Calculated properties

formula	symmetry	theory	result
rhombohedral Ba3CaRhO6	R-3c	r2SCAN	mean phonon frequency (Ba) 106 cm-1; mean phonon frequency (Ca) 243 cm-1; mean phonon frequency (Rh) 242 cm-1; mean phonon frequency (O) 351 cm-1
orthorhombic Ba3Al2Si2	Immm	r2SCAN	mean phonon frequency (Ba) 76 cm-1; mean phonon frequency (Al) 229 cm-1; mean phonon frequency (Si) 201 cm-1
alpha-AgGaO2	R-3m	r2SCAN	mean phonon frequency (Ag) 126 cm-1; mean phonon frequency (Ga) 234 cm-1; mean phonon frequency (O) 470 cm-1
monoclinic AgCuF4	P21/c	r2SCAN	mean phonon frequency (Ag) 139 cm-1; mean phonon frequency (Cu) 220 cm-1; mean phonon frequency (F) 266 cm-1
monoclinic MnGaIrO6	C2/c	r2SCAN+U	mean phonon frequency 386 cm-1; Debye temperature of the mean phonon frequency 740 K; widest phonon gap 0 cm-1; zero point energy 71.8 meV/atom; isochoric specific heat at 298 K 0.401 J/(g K)
Cr2SiO4	Fddd	r2SCAN+U	mean phonon frequency (Cr) 227 cm-1; mean phonon frequency (Si) 585 cm-1; mean phonon frequency (O) 494 cm-1
orthorhombic Ag2SnTeSe2	Cmc21	r2SCAN+rVV10	mean phonon frequency 111 cm-1; Debye temperature of the mean phonon frequency 212 K; widest phonon gap 38 cm-1; zero point energy 20.6 meV/atom; isochoric specific heat at 298 K 0.234 J/(g K)
rhombohedral IrTe6Cl3	R-3c	r2SCAN+rVV10	mean phonon frequency (Ir) 144 cm-1; mean phonon frequency (Te) 122 cm-1; mean phonon frequency (Cl) 119 cm-1
monoclinic Te2O5	P21	r2SCAN	mean phonon frequency (Te) 218 cm-1; mean phonon frequency (O) 450 cm-1
Ag2SnTe3	Cmc21	r2SCAN+rVV10	mean phonon frequency (Ag) 78 cm-1; mean phonon frequency (Sn) 125 cm-1; mean phonon frequency (Te) 104 cm-1
CsCl-type CsAu	Pm-3m	r2SCAN	mean phonon frequency (Cs) 53 cm-1; mean phonon frequency (Au) 35 cm-1
tetragonal LaPd2Si2	I4/mmm	r2SCAN	mean phonon frequency (La) 113 cm-1; mean phonon frequency (Pd) 109 cm-1; mean phonon frequency (Si) 269 cm-1
monoclinic SrN	C2/m	r2SCAN	mean phonon frequency (Sr) 132 cm-1; mean phonon frequency (N) 385 cm-1
triclinic NaC4N3	P-1	r2SCAN	mean phonon frequency (Na) 173 cm-1; mean phonon frequency (C) 810 cm-1; mean phonon frequency (N) 529 cm-1
cubic NbGe	P213	r2SCAN	mean phonon frequency (Nb) 180 cm-1; mean phonon frequency (Ge) 173 cm-1
spinel HgIn2S4	-	r2SCAN	mean phonon frequency (Hg) 59 cm-1; mean phonon frequency (In) 115 cm-1; mean phonon frequency (S) 240 cm-1
rhombohedral Mg2VSbO6	R3	r2SCAN	mean phonon frequency (Mg) 331 cm-1; mean phonon frequency (V) 292 cm-1; mean phonon frequency (Sb) 241 cm-1; mean phonon frequency (O) 456 cm-1
Sr2PtRuO6	C2/m	r2SCAN	mean phonon frequency (Sr) 133 cm-1; mean phonon frequency (Pt) 156 cm-1; mean phonon frequency (Ru) 248 cm-1; mean phonon frequency (O) 419 cm-1
MgZnO2	P3m1	r2SCAN	mean phonon frequency (Mg) 328 cm-1; mean phonon frequency (Zn) 182 cm-1; mean phonon frequency (O) 435 cm-1
ZrCuSiAs-type CaFeAsF	-	r2SCAN	mean phonon frequency (Ca) 185 cm-1; mean phonon frequency (Fe) 194 cm-1; mean phonon frequency (As) 167 cm-1; mean phonon frequency (F) 264 cm-1
double perovskite Ba2MnMoO6	Fm-3m	r2SCAN+U	mean phonon frequency (Ba) 101 cm-1; mean phonon frequency (Mn) 188 cm-1; mean phonon frequency (Mo) 263 cm-1; mean phonon frequency (O) 373 cm-1
triclinic SrMoF6	P-1	r2SCAN+U	mean phonon frequency (Sr) 101 cm-1; mean phonon frequency (Mo) 257 cm-1; mean phonon frequency (F) 296 cm-1
rhombohedral Mg2RhIrO6	R3	r2SCAN	mean phonon frequency (Mg) 325 cm-1; mean phonon frequency (Rh) 240 cm-1; mean phonon frequency (Ir) 192 cm-1; mean phonon frequency (O) 458 cm-1
alpha-Zr(SO4)2	-	r2SCAN	mean phonon frequency (Zr) 219 cm-1; mean phonon frequency (S) 702 cm-1; mean phonon frequency (O) 519 cm-1